DFT results

[HSE06 on r2SCAN+rVV10 geometries] Li-P co-doped wurtzite GaN with 4.17% Li and 4.17% P on the cation sites, stress-free, one quasi-random Ga44Li2P2N48 cell (remark: this method missed its lab check): computed band gap (counting any defect levels) = 2.98 eV
[HSE06 on r2SCAN+rVV10 geometries] antipolar orthorhombic (Pbca) ZrO2 co-doped with 6.25 cat.% La and 3.12 cat.% Mo, stress-free, one quasi-random Zr29La2MoO64 cell (remark: not checked against measurements): computed band gap (counting any defect levels) = 3.24 eV